## baddeleyite (ZrO2), F–Sr complex (F_O–Sr_Zr), charge 0, spin 1/2, on the O site with 3 Zr at a mean 2.09 Å, about C1 symmetry, nucleus: Zr with 7 O at 2.04 to 2.31 Å, 3.94 Å from the atom with the most spin
PBEsol on HSE06 geometries results
remark: this charge is never the stable one; the isotropic part lacks core polarization
axial ⁹¹Zr hyperfine coupling b (A∥ = a + 2b): -4.52 MHz